First-principles data

rev-vdW-DF2//r2SCAN+rVV10 gives the reaction O-H* + RuCpEt(CO)2 → O-Ru(C5H5)(CO)2* + C2H6 (RuCpEt(CO)2 = dicarbonyl(cyclopentadienyl)(ethyl)ruthenium) on amorphous HfO2 with 6.7 OH per nm² (1.19 nm² cell) (remark: not checked against measurements; one patch of a glass that a learned potential made) a reaction energy from the separated reactants to the adsorbed products of -0.89 eV, a ΔE_rxn (separated reactants → separated products) of -0.60 eV and a gaseous product desorption energy of 0.29 eV.
r2SCAN+rVV10 predicts that the etch step (*Si)(*SiH)2Si(OH) + H2O(g) + NH3(g) → (*Si)(*SiH)Si(OH)2 + *SiH2 + NH3(g) (H2O breaking the Si-Si chain bond, with NH3 as the proton's relay) on (110)-oriented silicon in which every top surface atom carries one H atom (1.25 nm² supercell) (remark: not checked against measurements) has an E_coads (both molecules before reaction, negative when bound) of -0.96 eV, a ΔE (separated reactants → separated products) of 0.22 eV, a reaction energy from separated reactants to separated products at the most favorable site found of 0.10 eV, a reaction energy before product desorption (relative to isolated reactants) of -0.34 eV and an E_des of the gaseous product of 0.55 eV.
r2SCAN on r2SCAN+rVV10 geometries predicts that a surface Ga atom (bonded to 5 O; 2.1 Å below the adsorbate-free surface's top heavy atom) beside intact adsorbed InCl3 on amorphous InGaZnO4 with 6.9 OH per nm² (coverage 0.86 per nm²) (remark: one small patch, and a learned potential made the glass; the surface is metastable, as it has a lower form; partly dissociated, with a bond stretched by over 18%; a bond of the surface opens) has a Q_Bader of Ga (ground state) of 1.92 e and a q_Bader(Ga) with the core hole (hole charge included) of 2.32 e.
r2SCAN + Boltzmann transport with a constant mean free path predicts that orthorhombic Sc-Pb compound Sc₆Pb₅ in #72 (r²SCAN meta-GGA geometry, axes labelled b, a, c from longest to shortest) (remark: this method missed its lab check; a component's sign depends on the scattering that is assumed) has an ordinary low-field Hall coefficient R_H for B ∥ a at 295 K (negative for electrons) of 10.8 ×10⁻¹⁰ m³/C, an ordinary R_H at 295 K (H ∥ b, low-field limit, negative if electron-like) of 12.1 ×10⁻¹⁰ m³/C, a 295 K low-field ordinary Hall coefficient (B along c, electrons negative, holes positive) of 1.08 ×10⁻¹⁰ m³/C and a directional mean of the ordinary Hall coefficient for ω_cτ ≪ 1 at 295 K (R_H < 0 for electrons) of 8.00 ×10⁻¹⁰ m³/C.
DFT (r2SCAN) gives Va_O in cubic Y₂O₃ in #206 (overall spin moment 0 μB when the defect charge is 0, 1 μB when it is -1) (remark: such barriers missed their lab check, and real ones can be far lower) a classical barrier to electron trapping by the defect in charge state 0, from configuration-coordinate curves of 0.12 eV.
r2SCAN+rVV10 predicts that a substrate-free alpha-Ga₂O₃ film (R3̄c corundum) with (112̄0) orientation and 2 layers of cations (indices in the a, b, c = 5.0, 5.0, 13.4 Å setting, adsorbate-free) (remark: not checked against measurements; it may have no barrier to the lower form; only metastable) has a σ_surf along the 5.33 Å cell vector (tension-positive convention) of 0.59 N/m, a surface stress perpendicular to the 5.33 Å cell edge (tensile positive) of 2.57 N/m and a shear surface stress abs(f_12) (axis 1 along the 5.33 Å lattice vector) of 1.46 N/m.
r2SCAN+rVV10 gives the reaction Ru(tmm)(CO)3 → Ru(tmm)(CO)2* + CO* (Ru(tmm)(CO)3 = tricarbonyl(trimethylenemethane)ruthenium) at a full inhibitor layer of butanethiol (bound by BuSH → C4H9S* + ½ H2; 5.6 per nm²), less one molecule per cell, on bare TiN(100) (1.78 nm² cell) (remark: not checked against measurements; a structure isn't fully relaxed; from a constrained structure, not a true saddle; the inhibitors move aside, over an unknown barrier; the reference layer relaxed to a lower form; the true top may be higher) a transition-state level, with the zero of energy at the separated reactants of 2.19 eV, a surface reaction barrier starting from the adsorbed state of 2.64 eV and a ΔE_TS, inhibited minus uninhibited surface, each at its best site of 2.96 eV.
r2SCAN ΔSCF on r2SCAN+rVV10 geometries gives a Hf atom (bonded to 4 O, and to O of the surface) of intact adsorbed Hf(OEt)4 on hydroxylated alpha-phase Al₂O₃ (0001) with 15.3 × 10¹⁴ bridging OH groups per cm² (at a coverage of 0.73/nm²) (remark: its lab check passed, but had no case like this; its calibration, in a metal, may not carry over; less sure for a transition metal in a compound) a Hf 4f7/2 core-level binding energy (CLBE, from the surface's pre-adsorption vacuum level, aligned to one measured peak) of 20.87 eV.
RPBE//rev-vdW-DF2 predicts that the reaction Ru(C6H6)(tmm)* → Ru(CH2C(CH)CH2)(C6H6)* + H* on Ru(0001) (tmm: trimethylenemethane) (remark: the reactant is unbound in this method, so this means little) has a transition-state energy relative to the adsorbed reactant of 0.40 eV.
harmonic transition-state theory on r2SCAN+rVV10//rev-vdW-DF2 predicts that the elementary step NHN* + * → N₂* + H* on Rh(211) (remark: the same calculation in rev-vdW-DF2 missed its lab check on barriers; the barrier may be far too high, as the path may not begin at the reactant's lowest pose; the slab's lower magnetic state isn't used) has a log10 k_fwd (s⁻¹) at 200 °C of 5.6, a log10 k_fwd (s⁻¹) at 300 °C of 7.1, a log10 k_fwd (s⁻¹) at 400 °C of 8.2 and a log10 of the reverse rate coefficient in s⁻¹ per surface site at 300 °C, for unit coverages of the reacting species of -0.8.
HSE06 + Boltzmann transport with a constant mean free path predicts that tetragonal lanthanum ruthenium silicide (LaRuSi) in #129 (r2SCAN-relaxed structure) (remark: not checked against measurements) has a Δρ_⊥/ρ_0 (orbital, averaged over three axes, Bλ = 100 T·nm) of 0.62 %, a Δρ_⊥/ρ_0 (orbital, averaged over three axes, Bλ = 1000 T·nm) of 25 %, a longitudinal orbital magnetoresistance Δρ/ρ at Bℓ = 100 T nm, averaged over three axes of 0.41 % and a longitudinal orbital magnetoresistance Δρ/ρ at Bℓ = 1000 T nm, averaged over three axes of 13 %.
r2SCAN+rVV10 predicts that HfO₂ in the orthorhombic Pbcn structure with 3.12% Gd and 3.12% Ta substitution on the cation sublattice (zero stress, one Hf₃₀GdTaO₆₄ special quasirandom structure (SQS)) has an ECN(Gd) of 5.8, a mean bond length at Gd sites of 2.257 angstrom, an ECN(Hf) of 5.8, a mean bond length at Hf sites of 2.081 angstrom, an ECN(Ta) of 5.7 and a mean bond length at Ta sites of 1.990 angstrom.
LAK on r2SCAN geometries predicts that an O atom (bonded to 3 In and 1 Zn; 3.31 Å from the defect) at interstitial H (charge +1; as a hydroxyl; nearest metals Zn at 2.5 Å, Zn at 2.6 Å, In at 2.6 Å, In at 2.6 Å and Zn at 2.8 Å) in amorphous oxide of In and Zn in the atomic ratio 1:2 (remark: such values missed their lab check; a learned potential made the glass) has a C_Q(¹⁷O) of 1.88 MHz.
PBEsol ΔSCF on r2SCAN+rVV10 geometries gives an In atom (in CH3In; bonded to C, and to 3 Mo of the surface) of reacted InMe3 (split into CH3In (on Mo) and 2 × CH3 (on Mo)) on O(2×1)/Mo(110) with threefold-hollow adsorption at θ_O = 0.5 (at a coverage of 0.89/nm²) (remark: not checked against measurements; other products may be lower) a core-level In 3d5/2 binding-energy shift (relative to In bonded to 3 C in gaseous InMe3, after adding the adsorbate-free surface's work function) of -0.84 eV.
r2SCAN-D4/SMD//B3LYP-D4 gives the aqueous cleavage of the Sn-O bond of Sn(OH)3-OIn(OH)2(H2O) (a cluster model of an oxide of In, Ga, Zn or Sn, such as IGZO or ITO) by F⁻ (3 added explicit waters, c(etchant) = 1 mol/L, via initial addition of the new group to the metal) (remark: this method missed its lab check; the change with temperature is unreliable; the metal has fewer neighbors than in many solids, so may react far more easily than its film; the metal may hold too few waters; ωB97M-V's barriers on metals are below measured ones; forms with a further bridge, which can be much lower, were left out) a log10 of the pseudo-first-order Eyring rate constant per bond in s⁻¹ at 80 °C and 1 mol/L etchant of 6.4.
ωB97M(2)//PBE0-D3(BJ) predicts that the gas-phase reaction Te(NH2)2 → Te(NH2) + NH2 (remark: not checked against measurements) has a bond dissociation enthalpy at 298 K of 237.5 kJ mol⁻¹.
harmonic transition-state theory on RPBE//rev-vdW-DF2 gives the elementary step WCl₆* + * → WCl₅* + Cl* on W(110) (remark: it probably has a faster way to split) a log10 k_fwd (s⁻¹) at 200 °C of 13.0, a log10 k_fwd (s⁻¹) at 300 °C of 13.1, a log10 k_fwd (s⁻¹) at 400 °C of 13.0, a log10 of the reverse rate coefficient in s⁻¹ per surface site at 300 °C, for unit coverages of the reacting species of -14.2 and a log10 of the reactive uptake coefficient per gas-surface collision at T = 300 °C of 0.0.
ωB97M-V//PBE0-D3(BJ) gives the gas-phase reaction GaMe2(NEt2) → GaMe2(NHEt) + C2H4 (remark: not checked against measurements) a one-step enthalpic barrier at 298 K of 280.8 kJ mol⁻¹, a ΔG‡ (298 K, 1 bar), one step of 281 kJ mol⁻¹, a ΔG‡ (500 K, 1 bar), one step of 280 kJ mol⁻¹ and a ΔG‡ (700 K, 1 bar), one step of 279 kJ mol⁻¹.
harmonic transition-state theory on RPBE//rev-vdW-DF2 predicts that CHCCC* → CHC* + C2* on Al-terminated Al₃Ta(110) has a log10 k_fwd (s⁻¹) at 200 °C of -6.1, a log10 k_fwd (s⁻¹) at 300 °C of -2.8, a log10 k_fwd (s⁻¹) at 400 °C of -0.4 and a log10 of the reverse rate coefficient in s⁻¹ per surface site at 300 °C, for unit coverages of the reacting species of 0.5.
rev-vdW-DF2 gives H loss from SiH₂CH₃* to give SiHCH₃* and H* on the Si-terminated (101̄1) facet of hexagonal-phase MoSi₂ a d_TS(Si-H), breaking bond of 1.86 angstrom, an imaginary frequency of the transition state (magnitude, rigid slab) of 406 1/cm, a Bader charge on the adsorbate in the transition state (net) of -0.06 e and a ZPE difference between transition state and initial state of -0.06 eV.
r2SCAN-D4/SMD//B3LYP-D4 predicts that the aqueous reaction H2O + H14Si9 (SMILES [SiH2]1[SiH]2[SiH2][SiH]3[SiH2][SiH]1[SiH2][SiH]3[SiH2]2) → H14OSi9 (SMILES O[Si]12[SiH2][SiH]3[SiH2][SiH]([SiH2][SiH]1[SiH2]3)[SiH2]2) + H2 (undissociated molecules at 1 mol/L in pure water, no explicit solvent) (remark: checked against only a few measurements) has a G(products) − G(reactants) at 25 °C of -42.4 kJ mol⁻¹.
r2SCAN-D4//ωB97X-D3(BJ) gives the bimolecular gas-phase addition step HI + WOCl₄ → W(OH)Cl₄I (remark: not checked against measurements) an activation enthalpy ΔH‡ at 298 K for the singlet pathway from isolated reactants of 78.5 kJ mol⁻¹.
transition-state theory on r2SCAN+rVV10 gives RuO4 adsorbed on a full inhibitor layer of HCOOH (bound by HCOOH + OH* → CHO2* + H2O; 1.4 per nm²) on methylated amorphous SiO₂ with 2.8 × 10¹⁴ Si-CH₃/cm² and 1.4 × 10¹⁴ OH/cm² (SiOCH model) (1.45 nm² surface unit cell) (remark: not checked against measurements; one patch of a glass that a learned potential made; the slab may have a lower form; with estimated vibrations) an E_a(molecular desorption, 250 °C) in the Arrhenius rate law of 0.44 eV, a log10 of the attempt frequency for molecular desorption in s⁻¹ at 250 °C of 15.4, a log10(k_des/s⁻¹) for molecular desorption at 150 °C of 10.1, a log10(k_des/s⁻¹) for molecular desorption at 250 °C of 11.1 and a log10(k_des/s⁻¹) for molecular desorption at 350 °C of 11.8.
DFT (r2SCAN) predicts that an In atom (bonded to 4 O; to 5 O without the defect; 2.61 Å from the defect) at an O vacancy (charge 0; the missing O was bonded to 2 In and 1 Ga; nearest metals Ga at 1.6 Å, In at 2.2 Å, In at 2.6 Å, Ga at 3.0 Å and In at 3.6 Å) in amorphous In-Ga oxide (In:Ga = 3:1) (remark: such values missed their lab check, which had only other elements; a learned potential made the glass) has a ¹¹⁵In quadrupolar coupling constant C_Q of -322 MHz and a quadrupolar asymmetry parameter η_Q of 0.67.
DFT (r2SCAN) gives Hf₀.₅Zr₀.₅O₂ with the monoclinic P21/c structure and 3.12% cationic substitution by Si (zero stress, one Zr₁₆Hf₁₅SiO₆₄ special quasirandom structure (SQS)) (remark: not checked against measurements) a shortest lattice parameter of the pseudocubic cell of 5.125 angstrom, a middle pseudocubic lattice parameter of 5.170 angstrom and a largest of the three pseudocubic cell lengths of 5.339 angstrom.
scalar-relativistic CCSD(T) gives an isolated C⁰–Os⁰ atom pair (CM-frame energies, classical scattering off the repulsive wall of the lowest electronic state found) (remark: not checked against measurements; less sure, as one determinant describes the pair poorly) a σ_m at 300 eV of 1.59 Å², a σ_m at 1000 eV of 0.800 Å² and a σ_m at 3000 eV of 0.376 Å².
B2GP-PLYP-D3(BJ)//ωB97X-D3(BJ) gives the gas-phase ion-pair formation e⁻ + Zn(OMe)2 → Zn(OMe)⁻ + OCH3⁺ (rearranged) + e⁻ (remark: not checked against measurements) a thermochemical threshold at 0 K of 9.10 eV.
scalar-relativistic r2SCAN gives an isolated Rh⁰–Lu⁰ atom pair (pair potential normalized to the Coulomb repulsion of the bare nuclei, lowest electronic state obtained) (remark: not checked against measurements) a screening function at r = 0.35 Å of 0.0808, a screening function at r = 0.4 Å of 0.0631, a screening function at r = 0.45 Å of 0.0494, a screening function at r = 0.5 Å of 0.0385, a screening function at r = 0.6 Å of 0.0243 and a screening function at r = 0.7 Å of 0.0160.
rev-vdW-DF2 predicts that F substituting for one Zr atom at a depth of 1.1 Å in Si-terminated ZrSi₂(021) (axes c < a < b, F relaxes off the site) (remark: metastable, as the impurity lies over 1 eV lower away from the site) has a height of F relative to the top atomic plane of the clean surface of -2.69 angstrom, an off-site relaxation distance of fluorine of 1.60 angstrom, a closest fluorine–silicon contact distance of 1.71 angstrom, a partial charge on F from Bader analysis of -0.92 e and a greatest distance moved by a host atom of 0.39 angstrom.
DFT (r2SCAN) predicts that diffusion of interstitial I in cubic Ir in #225 (path through substitutional I formed by Ir kick-out, highest saddle of the 3D percolating pathway, 4 Ir adjacent to I, host Ir in off-lattice positions) (remark: rough, from a coarse k-mesh) has a V_rel of 37.7 Å3.
r2SCAN + spin-orbit coupling predicts that Cu3Au-type Pt₃Sn (r2SCAN-relaxed structure) (remark: the lattice has imaginary phonons at 295 K in one or more functionals) has a ballistic conductance per unit area across the (001) plane of 0.189 ×10¹⁵ S/m², a ballistic conductance per unit area across the (110) plane of 0.204 ×10¹⁵ S/m² and a ballistic conductance per unit area across the (111) plane of 0.207 ×10¹⁵ S/m².
ωB97X-D3(BJ) gives gaseous GeCl4(NMe3)⁺ (doublet, in loosely held pieces, cation of: tetrachloro(trimethylamine)germanium) a closest Ge-Cl distance of 2.081 angstrom and a distance between Ge and N of 4.074 angstrom.